Relaxed structures from a DFT study of these cases:
- a layer of atomic F on the N-terminated ε-TaN(10-11) surface; 9.5 F atoms/nm²
- subsurface interstitial F under the N-terminated ε-TaN(10-11) surface

They can include metastable forms, forms that only their symmetry keeps from distorting, and reference structures, such as a clean host or a free molecule. Many lattices were held, and may come from another functional. Learned potentials proposed many of the starting structures, and made any amorphous part.

A slab (8 F, 45 N and 45 Ta atoms), relaxed in rev-vdW-DF2 with the first 33 atoms held:
98
Lattice="9.488 0 0 -3.4012 8.8574 0 0 0 25.2" pbc="T T F"
N 0.359 2.33 5.5
N 5.551 5.282 5.5
N 1.255 8.235 5.5
Ta 6.535 0.306 6.053
Ta 2.239 3.258 6.053
Ta -2.057 6.211 6.053
Ta 0.359 0.523 6.462
N 7.238 2.316 6.462
Ta 5.551 3.475 6.462
N 2.942 5.268 6.462
Ta 1.254 6.428 6.462
N -1.355 8.221 6.462
Ta 3.671 0.74 6.87
Ta -0.625 3.692 6.87
Ta 4.566 6.645 6.87
N 3.864 2.828 7.423
N -0.433 5.78 7.423
N 4.759 8.732 7.423
N 5.551 0.68 7.949
N 1.254 3.633 7.949
N 6.446 6.585 7.949
Ta 7.431 1.608 8.502
Ta 3.134 4.561 8.502
Ta -1.162 7.513 8.502
N 2.942 0.666 8.91
Ta 1.254 1.825 8.91
N -1.355 3.619 8.91
Ta 6.446 4.778 8.91
N 3.837 6.571 8.91
Ta 2.15 7.73 8.91
Ta 4.566 2.043 9.318
Ta 0.27 4.995 9.318
Ta 5.462 7.948 9.318
N -0.43 1.179 9.875
N 4.761 4.132 9.877
N 0.466 7.084 9.876
N 6.446 1.982 10.4
N 2.145 4.931 10.406
N -2.143 7.884 10.401
Ta 8.33 2.919 10.948
Ta 4.022 5.867 10.95
Ta -0.261 8.823 10.952
Ta 6.449 0.167 11.349
N 3.838 1.976 11.371
Ta 2.146 3.127 11.363
N -0.456 4.924 11.377
Ta -2.14 6.082 11.357
N 4.735 7.868 11.356
Ta 0.278 0.387 11.77
Ta 5.462 3.346 11.779
Ta 1.159 6.302 11.783
N 0.462 2.485 12.324
N 5.648 5.453 12.311
N 1.359 8.396 12.323
N 2.16 0.336 12.847
N 7.362 3.271 12.813
N 3.038 6.241 12.851
Ta 4.038 1.275 13.434
Ta 4.913 7.181 13.43
Ta -0.275 4.219 13.458
Ta 7.37 1.376 13.71
N 9.057 0.295 13.802
N 4.725 3.295 13.834
Ta 3.032 4.435 13.815
N 0.429 6.225 13.83
Ta -1.249 7.394 13.814
Ta 1.162 1.706 14.225
Ta 6.317 4.759 14.2
Ta 2.049 7.616 14.241
N 5.655 0.8 14.753
N 1.346 3.782 14.795
N 6.54 6.754 14.778
F 6.795 2.859 15.033
N 3.066 1.608 15.335
N 3.923 7.515 15.401
N -1.169 4.544 15.521
Ta 0.707 5.571 15.898
Ta 5.891 8.49 15.894
Ta 4.92 2.563 15.973
N 5.54 4.635 16.149
N 0.429 1.65 16.196
Ta 3.827 5.628 16.201
N 1.244 7.584 16.191
Ta -0.451 8.622 16.278
Ta 8.263 2.678 16.553
Ta 2.089 2.943 16.675
Ta 6.268 0.04 16.768
Ta 7.193 5.933 16.77
N 2.228 4.909 17.112
N -2.09 7.863 17.116
N 6.484 1.97 17.19
F 3.957 3.001 17.718
F -0.364 5.804 17.673
F 4.817 8.758 17.66
F 2.334 1.297 17.861
F -0.518 3.107 18.273
F 6.745 5.263 18.49
F 2.506 8.135 18.476

A slab (8 F, 45 N and 45 Ta atoms), relaxed in rev-vdW-DF2 with the first 33 atoms held:
98
Lattice="9.488 0 0 -3.4012 8.8574 0 0 0 25.2" pbc="T T F"
N 0.359 2.33 5.5
N 5.551 5.282 5.5
N 1.255 8.235 5.5
Ta 6.535 0.306 6.053
Ta 2.239 3.258 6.053
Ta -2.057 6.211 6.053
Ta 0.359 0.523 6.462
N 7.238 2.316 6.462
Ta 5.551 3.475 6.462
N 2.942 5.268 6.462
Ta 1.254 6.428 6.462
N -1.355 8.221 6.462
Ta 3.671 0.74 6.87
Ta -0.625 3.692 6.87
Ta 4.566 6.645 6.87
N 3.864 2.828 7.423
N -0.433 5.78 7.423
N 4.759 8.732 7.423
N 5.551 0.68 7.949
N 1.254 3.633 7.949
N 6.446 6.585 7.949
Ta 7.431 1.608 8.502
Ta 3.134 4.561 8.502
Ta -1.162 7.513 8.502
N 2.942 0.666 8.91
Ta 1.254 1.825 8.91
N -1.355 3.619 8.91
Ta 6.446 4.778 8.91
N 3.837 6.571 8.91
Ta 2.15 7.73 8.91
Ta 4.566 2.043 9.318
Ta 0.27 4.995 9.318
Ta 5.462 7.948 9.318
N -0.43 1.181 9.875
N 4.764 4.13 9.876
N 0.464 7.084 9.875
N 6.446 1.98 10.406
N 2.15 4.927 10.402
N -2.15 7.892 10.392
Ta -0.266 8.825 10.949
Ta 8.329 2.916 10.958
Ta 4.032 5.866 10.951
Ta -2.145 6.084 11.349
Ta 6.439 0.173 11.359
N 3.841 1.972 11.374
Ta 2.153 3.124 11.361
N -0.455 4.919 11.373
N 4.73 7.88 11.365
Ta 0.271 0.401 11.774
Ta 5.465 3.348 11.781
Ta 1.172 6.297 11.768
N 0.475 2.488 12.337
N 5.657 5.443 12.322
N 1.354 8.395 12.324
N 2.154 0.346 12.835
N 3.041 6.242 12.843
N 7.351 3.281 12.854
Ta 4.031 1.263 13.448
Ta -0.261 4.209 13.449
Ta 4.904 7.179 13.426
Ta -1.282 7.374 13.693
N 9.043 0.311 13.81
Ta 7.347 1.465 13.806
N 4.744 3.269 13.821
Ta 3.056 4.433 13.798
N 0.452 6.212 13.765
Ta 6.377 4.659 14.227
Ta 2.042 7.616 14.246
Ta 1.184 1.682 14.257
N 6.506 6.733 14.71
N 5.652 0.827 14.779
N 1.382 3.76 14.782
N -1.257 4.485 15.426
N 3.932 7.538 15.379
N 3.071 1.604 15.462
F -0.823 6.767 15.638
Ta 5.021 2.597 15.871
Ta 0.802 5.452 15.935
Ta 5.907 8.438 15.899
N 0.422 1.612 16.217
Ta 8.184 2.609 16.185
N 5.583 4.596 16.176
Ta 3.897 5.636 16.163
N 1.283 7.628 16.237
Ta -0.427 8.659 16.487
Ta 6.328 0.025 16.758
Ta 2.021 2.984 16.794
Ta 7.088 5.86 16.882
N 6.571 1.992 17.096
N 2.332 4.957 17.117
N -2.161 7.824 17.187
F 3.968 2.901 17.642
F -0.382 5.706 17.666
F 4.814 8.714 17.659
F 3.24 0.571 18.19
F 2.5 8.283 18.508
F 1.454 2.606 18.557
F 6.671 5.21 18.592

A slab (8 F, 45 N and 45 Ta atoms), relaxed in rev-vdW-DF2 with the first 33 atoms held:
98
Lattice="9.488 0 0 -3.4012 8.8574 0 0 0 25.2" pbc="T T F"
N 0.359 2.33 5.5
N 5.551 5.282 5.5
N 1.255 8.235 5.5
Ta 6.535 0.306 6.053
Ta 2.239 3.258 6.053
Ta -2.057 6.211 6.053
Ta 0.359 0.523 6.462
N 7.238 2.316 6.462
Ta 5.551 3.475 6.462
N 2.942 5.268 6.462
Ta 1.254 6.428 6.462
N -1.355 8.221 6.462
Ta 3.671 0.74 6.87
Ta -0.625 3.692 6.87
Ta 4.566 6.645 6.87
N 3.864 2.828 7.423
N -0.433 5.78 7.423
N 4.759 8.732 7.423
N 5.551 0.68 7.949
N 1.254 3.633 7.949
N 6.446 6.585 7.949
Ta 7.431 1.608 8.502
Ta 3.134 4.561 8.502
Ta -1.162 7.513 8.502
N 2.942 0.666 8.91
Ta 1.254 1.825 8.91
N -1.355 3.619 8.91
Ta 6.446 4.778 8.91
N 3.837 6.571 8.91
Ta 2.15 7.73 8.91
Ta 4.566 2.043 9.318
Ta 0.27 4.995 9.318
Ta 5.462 7.948 9.318
N -0.431 1.173 9.883
N 4.761 4.133 9.881
N 0.466 7.083 9.882
N 6.448 1.98 10.406
N 2.145 4.961 10.38
N -2.144 7.878 10.413
Ta 8.321 2.917 10.956
Ta 4.035 5.868 10.958
Ta -0.264 8.814 10.958
Ta 2.118 3.15 11.249
N 3.845 1.969 11.334
Ta 6.46 0.172 11.358
N -0.45 4.919 11.387
Ta -2.138 6.073 11.373
N 4.74 7.872 11.384
Ta 0.281 0.385 11.779
Ta 5.464 3.345 11.784
Ta 1.165 6.295 11.789
N 0.435 2.48 12.306
N 5.663 5.44 12.337
N 1.381 8.376 12.33
N 2.165 0.289 12.884
N 7.355 3.287 12.857
N 3.053 6.267 12.864
F 2.592 2.636 13.224
Ta 4.109 1.173 13.464
Ta -0.252 4.194 13.469
Ta 4.919 7.157 13.457
N 9.016 0.278 13.827
Ta 7.351 1.472 13.806
N 4.774 3.299 13.833
Ta -1.247 7.356 13.842
Ta 3.077 4.539 13.887
N 0.451 6.208 13.853
Ta 6.387 4.648 14.248
Ta 1.078 1.603 14.296
Ta 2.073 7.613 14.259
N 5.683 0.815 14.791
N 6.542 6.706 14.788
N 1.341 3.794 14.889
N 3.066 1.583 15.372
N -1.222 4.553 15.442
N 3.934 7.505 15.444
Ta 5.033 2.585 15.878
Ta 0.725 5.611 15.917
Ta 5.877 8.42 15.927
N 0.391 1.538 16.194
N 5.597 4.591 16.189
Ta 3.885 5.612 16.231
N 1.255 7.596 16.21
Ta 8.191 2.641 16.266
Ta -0.466 8.603 16.317
Ta 2.059 2.938 16.734
Ta 6.289 0.037 16.782
Ta 7.212 5.898 16.783
N 6.585 1.994 17.116
N 2.263 4.925 17.121
N -2.106 7.83 17.147
F 3.967 2.963 17.633
F 0.185 3.396 17.699
F -0.332 5.862 17.68
F 4.783 8.674 17.702
F 2.338 1.266 17.889
F 6.858 5.147 18.495
F 2.402 8.312 18.526

A slab (8 F, 45 N and 45 Ta atoms), relaxed in rev-vdW-DF2 with the first 33 atoms held:
98
Lattice="9.488 0 0 -3.4012 8.8574 0 0 0 25.2" pbc="T T F"
N 0.359 2.33 5.5
N 5.551 5.282 5.5
N 1.255 8.235 5.5
Ta 6.535 0.306 6.053
Ta 2.239 3.258 6.053
Ta -2.057 6.211 6.053
Ta 0.359 0.523 6.462
N 7.238 2.316 6.462
Ta 5.551 3.475 6.462
N 2.942 5.268 6.462
Ta 1.254 6.428 6.462
N -1.355 8.221 6.462
Ta 3.671 0.74 6.87
Ta -0.625 3.692 6.87
Ta 4.566 6.645 6.87
N 3.864 2.828 7.423
N -0.433 5.78 7.423
N 4.759 8.732 7.423
N 5.551 0.68 7.949
N 1.254 3.633 7.949
N 6.446 6.585 7.949
Ta 7.431 1.608 8.502
Ta 3.134 4.561 8.502
Ta -1.162 7.513 8.502
N 2.942 0.666 8.91
Ta 1.254 1.825 8.91
N -1.355 3.619 8.91
Ta 6.446 4.778 8.91
N 3.837 6.571 8.91
Ta 2.15 7.73 8.91
Ta 4.566 2.043 9.318
Ta 0.27 4.995 9.318
Ta 5.462 7.948 9.318
N -0.435 1.167 9.871
N 4.786 4.141 9.888
N 0.465 7.08 9.882
N 6.457 1.966 10.403
N 2.112 4.924 10.393
N -2.147 7.882 10.408
Ta 4.053 5.958 10.906
Ta 8.34 2.905 10.954
Ta -0.267 8.807 10.959
Ta 2.05 3.048 11.328
Ta 6.438 0.167 11.373
N 3.82 1.93 11.367
N -0.45 4.914 11.391
Ta -2.127 6.08 11.372
N 4.732 7.883 11.387
Ta 0.263 0.384 11.783
Ta 5.572 3.3 11.776
Ta 1.168 6.297 11.794
F 3.654 4.184 12.006
N 0.423 2.457 12.347
N 5.682 5.437 12.317
N 1.352 8.389 12.342
N 2.147 0.329 12.856
N 7.365 3.272 12.869
N 3.018 6.252 12.917
Ta 4.025 1.272 13.45
Ta -0.271 4.213 13.472
Ta 4.91 7.149 13.465
N 9.025 0.288 13.824
Ta 7.341 1.456 13.819
Ta -1.259 7.385 13.831
N 4.743 3.266 13.874
N 0.43 6.221 13.855
Ta 2.99 4.433 13.977
Ta 1.157 1.681 14.235
Ta 6.367 4.654 14.255
Ta 2.041 7.629 14.258
N 5.655 0.831 14.786
N 6.535 6.718 14.784
N 1.298 3.765 14.9
N 3.06 1.643 15.38
N -1.243 4.559 15.449
N 3.917 7.498 15.437
Ta 5.025 2.593 15.895
Ta 0.702 5.617 15.92
Ta 5.873 8.453 15.896
N 0.4 1.554 16.159
N 5.574 4.616 16.196
Ta 3.831 5.599 16.247
N 1.232 7.608 16.212
Ta 8.189 2.639 16.267
Ta -0.483 8.627 16.287
Ta 6.28 0.039 16.773
Ta 2.013 2.93 16.753
Ta 7.197 5.91 16.78
N 6.586 1.996 17.122
N -2.112 7.846 17.121
N 2.219 4.926 17.151
F 3.945 2.976 17.64
F -0.365 5.848 17.682
F 4.792 8.686 17.674
F 0.135 3.352 17.75
F 2.323 1.262 17.896
F 6.793 5.236 18.513
F 2.42 8.296 18.519

A slab (8 F, 45 N and 45 Ta atoms), relaxed in rev-vdW-DF2 with the first 33 atoms held:
98
Lattice="9.488 0 0 -3.4012 8.8574 0 0 0 25.2" pbc="T T F"
N 0.359 2.33 5.5
N 5.551 5.282 5.5
N 1.255 8.235 5.5
Ta 6.535 0.306 6.053
Ta 2.239 3.258 6.053
Ta -2.057 6.211 6.053
Ta 0.359 0.523 6.462
N 7.238 2.316 6.462
Ta 5.551 3.475 6.462
N 2.942 5.268 6.462
Ta 1.254 6.428 6.462
N -1.355 8.221 6.462
Ta 3.671 0.74 6.87
Ta -0.625 3.692 6.87
Ta 4.566 6.645 6.87
N 3.864 2.828 7.423
N -0.433 5.78 7.423
N 4.759 8.732 7.423
N 5.551 0.68 7.949
N 1.254 3.633 7.949
N 6.446 6.585 7.949
Ta 7.431 1.608 8.502
Ta 3.134 4.561 8.502
Ta -1.162 7.513 8.502
N 2.942 0.666 8.91
Ta 1.254 1.825 8.91
N -1.355 3.619 8.91
Ta 6.446 4.778 8.91
N 3.837 6.571 8.91
Ta 2.15 7.73 8.91
Ta 4.566 2.043 9.318
Ta 0.27 4.995 9.318
Ta 5.462 7.948 9.318
N -0.436 1.181 9.88
N 4.76 4.132 9.883
N 0.458 7.095 9.871
N 6.449 1.986 10.408
N 2.158 4.923 10.379
N -2.153 7.892 10.405
Ta -0.273 8.832 10.948
Ta 8.328 2.926 10.957
Ta 4.018 5.87 10.964
Ta 2.182 3.042 11.287
Ta 6.457 0.181 11.361
N 3.866 1.952 11.366
N -0.488 4.957 11.399
Ta -2.166 6.092 11.366
N 4.733 7.873 11.378
Ta 1.132 6.408 11.746
Ta 0.264 0.392 11.778
Ta 5.463 3.357 11.781
N 0.452 2.45 12.316
N 5.649 5.445 12.341
N 1.365 8.418 12.332
F 1.517 4.506 12.625
N 2.154 0.347 12.851
N 7.332 3.287 12.868
N 3.073 6.254 12.89
Ta 4.031 1.276 13.451
Ta -0.383 4.208 13.524
Ta 4.918 7.176 13.452
N 9.037 0.307 13.82
Ta 7.347 1.467 13.813
N 4.778 3.265 13.842
N 0.4 6.246 13.839
Ta -1.268 7.41 13.832
Ta 3.143 4.431 13.926
Ta 1.161 1.706 14.223
Ta 6.357 4.668 14.262
Ta 2.052 7.629 14.254
N 5.666 0.835 14.778
N 6.535 6.733 14.787
N 1.358 3.777 14.893
N 3.077 1.653 15.373
N 3.926 7.516 15.425
N -1.244 4.567 15.455
Ta 5.048 2.599 15.889
Ta 0.725 5.632 15.91
Ta 5.884 8.464 15.895
N 0.419 1.571 16.153
N 5.602 4.612 16.22
Ta 3.885 5.618 16.234
N 1.242 7.622 16.204
Ta 8.203 2.641 16.269
Ta -0.474 8.644 16.284
Ta 2.047 2.953 16.737
Ta 6.288 0.04 16.77
Ta -2.277 5.934 16.788
N 6.595 1.995 17.121
N 2.25 4.956 17.116
N -2.101 7.869 17.124
F 3.962 2.986 17.638
F 0.167 3.407 17.708
F -0.333 5.883 17.672
F 4.798 8.712 17.672
F 2.345 1.275 17.881
F 6.848 5.236 18.521
F 2.421 8.306 18.515

A slab (8 F, 45 N and 45 Ta atoms), relaxed in rev-vdW-DF2 with the first 33 atoms held:
98
Lattice="9.488 0 0 -3.4012 8.8574 0 0 0 25.2" pbc="T T F"
N 0.359 2.33 5.5
N 5.551 5.282 5.5
N 1.255 8.235 5.5
Ta 6.535 0.306 6.053
Ta 2.239 3.258 6.053
Ta -2.057 6.211 6.053
Ta 0.359 0.523 6.462
N 7.238 2.316 6.462
Ta 5.551 3.475 6.462
N 2.942 5.268 6.462
Ta 1.254 6.428 6.462
N -1.355 8.221 6.462
Ta 3.671 0.74 6.87
Ta -0.625 3.692 6.87
Ta 4.566 6.645 6.87
N 3.864 2.828 7.423
N -0.433 5.78 7.423
N 4.759 8.732 7.423
N 5.551 0.68 7.949
N 1.254 3.633 7.949
N 6.446 6.585 7.949
Ta 7.431 1.608 8.502
Ta 3.134 4.561 8.502
Ta -1.162 7.513 8.502
N 2.942 0.666 8.91
Ta 1.254 1.825 8.91
N -1.355 3.619 8.91
Ta 6.446 4.778 8.91
N 3.837 6.571 8.91
Ta 2.15 7.73 8.91
Ta 4.566 2.043 9.318
Ta 0.27 4.995 9.318
Ta 5.462 7.948 9.318
N -0.431 1.176 9.883
N 4.756 4.118 9.87
N 0.49 7.091 9.888
N 6.447 1.98 10.407
N 2.159 4.916 10.406
N -2.181 7.875 10.393
Ta 3.164 0.052 10.904
Ta 8.323 2.907 10.963
Ta 4.041 5.853 10.955
Ta -2.244 6.003 11.329
Ta 6.466 0.175 11.364
N 3.836 1.984 11.383
Ta 2.135 3.117 11.379
N -0.478 4.881 11.376
N 4.74 7.863 11.386
Ta 0.274 0.389 11.786
Ta 5.455 3.343 11.786
Ta 1.274 6.248 11.779
F -0.634 7.135 12.011
N 0.445 2.48 12.345
N 1.388 8.395 12.311
N 5.622 5.415 12.35
N 2.134 0.351 12.904
N 7.339 3.284 12.864
N 3.054 6.22 12.875
Ta 4.022 1.258 13.456
Ta -0.273 4.217 13.468
Ta 4.909 7.164 13.461
N 9.025 0.295 13.831
Ta 7.341 1.468 13.809
N 4.731 3.265 13.824
Ta 3.03 4.407 13.842
N 0.433 6.218 13.901
Ta -1.305 7.406 13.975
Ta 1.147 1.695 14.237
Ta 6.362 4.645 14.26
Ta 2.046 7.626 14.254
N 5.654 0.829 14.773
N 6.495 6.714 14.836
N 1.331 3.775 14.856
N 3.056 1.626 15.385
N 3.908 7.508 15.428
N -1.246 4.566 15.451
Ta 5.017 2.586 15.88
Ta 0.71 5.617 15.924
Ta 5.859 8.459 15.922
N 0.393 1.566 16.163
N 5.57 4.593 16.197
Ta 3.853 5.597 16.194
N 1.232 7.612 16.207
Ta 8.182 2.648 16.262
Ta -0.499 8.622 16.334
Ta 2.036 2.935 16.73
Ta 6.265 0.039 16.772
Ta 7.182 5.915 16.8
N 6.573 1.997 17.105
N 2.255 4.933 17.108
N -2.139 7.849 17.177
F 3.948 2.952 17.637
F 0.147 3.425 17.688
F -0.351 5.897 17.679
F 4.762 8.698 17.691
F 2.284 1.296 17.919
F 6.842 5.145 18.507
F 2.378 8.335 18.524

A slab (8 F, 45 N and 45 Ta atoms), relaxed in rev-vdW-DF2 with the first 33 atoms held:
98
Lattice="9.488 0 0 -3.4012 8.8574 0 0 0 25.2" pbc="T T F"
N 0.359 2.33 5.5
N 5.551 5.282 5.5
N 1.255 8.235 5.5
Ta 6.535 0.306 6.053
Ta 2.239 3.258 6.053
Ta -2.057 6.211 6.053
Ta 0.359 0.523 6.462
N 7.238 2.316 6.462
Ta 5.551 3.475 6.462
N 2.942 5.268 6.462
Ta 1.254 6.428 6.462
N -1.355 8.221 6.462
Ta 3.671 0.74 6.87
Ta -0.625 3.692 6.87
Ta 4.566 6.645 6.87
N 3.864 2.828 7.423
N -0.433 5.78 7.423
N 4.759 8.732 7.423
N 5.551 0.68 7.949
N 1.254 3.633 7.949
N 6.446 6.585 7.949
Ta 7.431 1.608 8.502
Ta 3.134 4.561 8.502
Ta -1.162 7.513 8.502
N 2.942 0.666 8.91
Ta 1.254 1.825 8.91
N -1.355 3.619 8.91
Ta 6.446 4.778 8.91
N 3.837 6.571 8.91
Ta 2.15 7.73 8.91
Ta 4.566 2.043 9.318
Ta 0.27 4.995 9.318
Ta 5.462 7.948 9.318
N -0.43 1.179 9.882
N 4.761 4.132 9.878
N 0.465 7.078 9.882
N 6.444 2.006 10.378
N 2.15 4.925 10.414
N -2.147 7.884 10.406
Ta 8.337 2.915 10.956
Ta 4.027 5.861 10.96
Ta -0.273 8.819 10.955
Ta 6.414 0.194 11.249
N 4.738 7.87 11.33
N 3.842 1.968 11.376
Ta 2.149 3.115 11.371
N -0.449 4.922 11.384
Ta -2.132 6.078 11.359
Ta 0.269 0.387 11.794
Ta 5.464 3.344 11.778
Ta 1.175 6.294 11.786
N 0.468 2.482 12.345
N 5.675 5.423 12.324
N 1.33 8.388 12.303
N 7.36 3.314 12.847
N 2.155 0.334 12.857
N 3.052 6.191 12.892
F 3.494 8.52 13.223
Ta 4.035 1.25 13.457
Ta -0.258 4.206 13.465
Ta 4.997 7.068 13.469
N 4.752 3.254 13.821
Ta 3.046 4.389 13.835
N 0.418 6.199 13.838
Ta -1.256 7.377 13.811
N 9.069 0.331 13.85
Ta 7.378 1.58 13.863
Ta 6.381 4.646 14.245
Ta 1.184 1.695 14.27
Ta 1.959 7.545 14.326
N 5.645 0.849 14.823
N 1.356 3.75 14.844
N 6.565 6.709 14.8
N 3.077 1.628 15.382
N -1.233 4.552 15.43
N 3.927 7.461 15.424
Ta 5.02 2.599 15.89
Ta 0.7 5.533 15.918
Ta 5.897 8.459 15.917
N 0.383 1.628 16.232
Ta 8.167 2.657 16.211
N 5.601 4.596 16.183
Ta 3.86 5.565 16.206
N 1.235 7.569 16.253
Ta -0.458 8.603 16.277
Ta 6.314 0.026 16.777
Ta 7.216 5.896 16.783
Ta 1.996 2.92 16.87
N 6.571 1.973 17.119
N 2.257 4.932 17.093
N -2.093 7.83 17.122
F 3.978 3.002 17.656
F -0.372 5.669 17.701
F 4.796 8.639 17.685
F 2.564 1.08 17.822
F 6.752 5.255 18.514
F 2.426 8.315 18.522
F 1.109 2.987 18.558

A slab (8 F, 45 N and 45 Ta atoms), relaxed in rev-vdW-DF2 with the first 33 atoms held:
98
Lattice="9.488 0 0 -3.4012 8.8574 0 0 0 25.2" pbc="T T F"
N 0.359 2.33 5.5
N 5.551 5.282 5.5
N 1.255 8.235 5.5
Ta 6.535 0.306 6.053
Ta 2.239 3.258 6.053
Ta -2.057 6.211 6.053
Ta 0.359 0.523 6.462
N 7.238 2.316 6.462
Ta 5.551 3.475 6.462
N 2.942 5.268 6.462
Ta 1.254 6.428 6.462
N -1.355 8.221 6.462
Ta 3.671 0.74 6.87
Ta -0.625 3.692 6.87
Ta 4.566 6.645 6.87
N 3.864 2.828 7.423
N -0.433 5.78 7.423
N 4.759 8.732 7.423
N 5.551 0.68 7.949
N 1.254 3.633 7.949
N 6.446 6.585 7.949
Ta 7.431 1.608 8.502
Ta 3.134 4.561 8.502
Ta -1.162 7.513 8.502
N 2.942 0.666 8.91
Ta 1.254 1.825 8.91
N -1.355 3.619 8.91
Ta 6.446 4.778 8.91
N 3.837 6.571 8.91
Ta 2.15 7.73 8.91
Ta 4.566 2.043 9.318
Ta 0.27 4.995 9.318
Ta 5.462 7.948 9.318
N -0.43 1.179 9.876
N 4.761 4.133 9.875
N 0.466 7.083 9.875
N 6.449 1.981 10.403
N 2.152 4.934 10.405
N -2.147 7.885 10.405
Ta 8.331 2.918 10.947
Ta -0.263 8.818 10.947
Ta 4.03 5.874 10.952
Ta 6.452 0.178 11.36
N 3.838 1.974 11.365
Ta 2.15 3.127 11.358
N -0.457 4.929 11.372
Ta -2.145 6.083 11.362
N 4.734 7.876 11.376
Ta 0.269 0.39 11.773
Ta 5.467 3.348 11.764
Ta 1.167 6.302 11.774
N 0.462 2.486 12.314
N 5.655 5.441 12.318
N 1.368 8.395 12.315
N 2.154 0.324 12.84
N 7.355 3.281 12.841
N 3.047 6.232 12.851
Ta 4.029 1.263 13.42
Ta -0.265 4.216 13.437
Ta 4.919 7.161 13.446
N 9.029 0.312 13.82
Ta 7.344 1.484 13.812
N 4.735 3.272 13.78
Ta 3.034 4.422 13.806
N 0.434 6.24 13.811
Ta -1.265 7.389 13.826
Ta 1.165 1.702 14.198
Ta 6.367 4.645 14.198
Ta 2.068 7.622 14.226
N 5.656 0.83 14.746
N 1.347 3.782 14.801
N 6.531 6.728 14.809
N 3.061 1.629 15.337
N -1.215 4.567 15.392
N 3.94 7.503 15.422
Ta 5.009 2.581 15.838
Ta 0.726 5.632 15.853
Ta 5.896 8.545 15.894
N 0.377 1.629 16.117
N 5.596 4.547 16.099
Ta 3.876 5.593 16.25
N 1.248 7.611 16.164
Ta -0.47 8.63 16.264
Ta 8.155 2.718 16.37
Ta 6.287 0.043 16.739
Ta 2.026 2.953 16.683
Ta -2.26 5.896 16.704
N 6.497 1.982 17.094
N 2.237 4.952 17.069
N -2.116 7.855 17.099
F 8.234 0.037 17.643
F 3.931 3.025 17.592
F -0.343 5.937 17.616
F 5.288 6.388 17.653
F 2.337 1.276 17.832
F 0.238 3.355 17.772
F 7.371 4.332 17.948
F 2.538 8.151 18.454
